Simulation summary

Q: What does DFT (r2SCAN) give for orthorhombic Ni2PdB in Cmcm (+0.5% biaxial strain in the (001) plane)?
A: The reflectance (589 nm) is 63.68 %, the index of refraction n for 589 nm light is 2.240, the 589 nm extinction coefficient is 3.764, the index of refraction n for 193 nm light is 1.546 and the 193 nm extinction coefficient is 1.777.

Q: What does DFT-PBEsol give for Hf2Ni4ZnGa in P-3m1 (+0.8% uniaxial strain along [1-100])?
A: The reflectance (589 nm) is 47.45 %, the index of refraction n for 589 nm light is 2.705, the 589 nm extinction coefficient is 2.620, the index of refraction n for 193 nm light is 1.366 and the 193 nm extinction coefficient is 2.254.

Q: What does HLE17 give for tetragonal RhCa2O4 in I4/mmm?
A: The reflectance (589 nm) is 19.82 %, the index of refraction n for 589 nm light is 2.269, the 589 nm extinction coefficient is 0.796, the index of refraction n for 193 nm light is 1.750 and the 193 nm extinction coefficient is 0.955.

Task: estimate the DFT-PBEsol result for tetragonal Ag4AuNi in P4/mmm.
Answer: reflectance (589 nm) 71.73 %, index of refraction n for 589 nm light 1.604, 589 nm extinction coefficient 3.989, index of refraction n for 193 nm light 0.990 and 193 nm extinction coefficient 1.446

Q: What does DFT (r2SCAN) give for hexagonal tungsten(VI) oxide in P6/mmm (on the lattice of UO3)?
A: The reflectance (589 nm) is 47.89 %, the index of refraction n for 589 nm light is 4.354, the 589 nm extinction coefficient is 2.181, the index of refraction n for 193 nm light is 1.119 and the 193 nm extinction coefficient is 1.670.
In the lab, unstrained WO3 (P21/c) shows a refractive index of 2.5 (single crystal, 298 K, mean of principal indices, modified Chaulnes method).

Q: What does DFT-PBEsol give for monoclinic Au3Cu3Pt2 in P2/m (P2/m order with 53% unlike pairs)?
A: The reflectance (589 nm) is 66.24 %, the index of refraction n for 589 nm light is 1.748, the 589 nm extinction coefficient is 3.628 and the 193 nm extinction coefficient is 1.573.

Q: What does DFT (r2SCAN) give for cubic Co2MnGe in Fm-3m?
A: The reflectance (589 nm) is 41.30 %, the index of refraction n for 589 nm light is 4.091, the index of refraction n for 193 nm light is 1.840 and the 193 nm extinction coefficient is 1.784.

Q: What does DFT-PBEsol give for alpha-CV2 (remark: doubtful: two programs disagree under PBEsol)?
A: The reflectance (589 nm) is 58.03 % and the 589 nm extinction coefficient is 3.627.

Task: estimate the SOGGA result for trigonal PtFeSe in P-3m1.
Answer: reflectance (589 nm) 50.58 %, index of refraction n for 589 nm light 3.146, 589 nm extinction coefficient 2.877, index of refraction n for 193 nm light 1.544 and 193 nm extinction coefficient 2.018

Task: estimate the MS0 result for orthorhombic NbHf2B4 in Immm.
Answer: reflectance (589 nm) 52.69 %, index of refraction n for 589 nm light 3.454, 589 nm extinction coefficient 3.060, index of refraction n for 193 nm light 2.138 and 193 nm extinction coefficient 2.014

Task: estimate the DFT-PBEsol result for tetragonal Cu3Zr5 in P4/mmm (+0.5% biaxial strain in the (001) plane).
Answer: reflectance (589 nm) 58.24 %, index of refraction n for 589 nm light 3.056, 589 nm extinction coefficient 3.581, index of refraction n for 193 nm light 1.248 and 193 nm extinction coefficient 2.035

Q: What does v2-sregTM give for orthorhombic tantalum phosphide in Cmcm?
A: The reflectance (589 nm) is 51.49 %, the index of refraction n for 589 nm light is 3.433, the 589 nm extinction coefficient is 2.942, the index of refraction n for 193 nm light is 2.172 and the 193 nm extinction coefficient is 2.449.

Task: estimate the DFT (r2SCAN) result for Ti2PSb in P63/mmc (-1% uniaxial strain along [11-20]).
Answer: reflectance (589 nm) 43.10 %, index of refraction n for 589 nm light 3.135, 589 nm extinction coefficient 2.223, index of refraction n for 193 nm light 1.808 and 193 nm extinction coefficient 2.296

Q: What does G0W0+BSE give for tetragonal Zn2Mg2SeTe3 in P-4m2?
A: The reflectance (589 nm) is 21.31 % and the index of refraction n for 589 nm light is 2.715.

Task: estimate the DFT-PBEsol result for cubic InV3N in Pm-3m.
Answer: reflectance (589 nm) 56.59 %, index of refraction n for 589 nm light 3.417, 589 nm extinction coefficient 3.461, index of refraction n for 193 nm light 1.157 and 193 nm extinction coefficient 2.915

Q: What does DFT-PBEsol give for tetragonal Al4RuCr3 in P4/mmm?
A: The reflectance (589 nm) is 52.15 %, the index of refraction n for 589 nm light is 3.270, the 589 nm extinction coefficient is 3.017, the index of refraction n for 193 nm light is 2.691 and the 193 nm extinction coefficient is 1.907.